First-principles data

- monoclinic H2V2O5 (space group #12), (001) in-plane biaxial strain of +2.4%, no out-of-plane cell relaxation: PBEsol+DMFT largest lasting moment of a d shell in the paramagnet 0.937 μB, largest instantaneous moment of a d shell 1.567 μB, mass enhancement of the quasiparticles 5.118